Bi$_{4}$MnFe$_{3}$O$_{12}$ in P1, No. 1, $\mathrm{v_{O}}^{×}$ center, O-rich
functional: r2SCAN
E$_{form}$: 3.27 eV

CuHg$_{2}$InS$_{4}$ in Pmn2$_{1}$, No. 31, $\mathrm{v_{Cu}}^{×}$ center, Cu-rich
functional: r2SCAN
E$_{form}$: 1.12 eV

K$_{2}$Mo$_{3}$O$_{10}$ (potassium trimolybdate) in C2/c, No. 15, $\mathrm{v_{O}}^{×}$ center, O-rich
functional: r2SCAN
E$_{form}$: 3.43 eV

EuBN in Cmcm, No. 63, $\mathrm{v_{N}}^{×}$ center, N-rich
functional: r2SCAN
E$_{form}$: 3.27 eV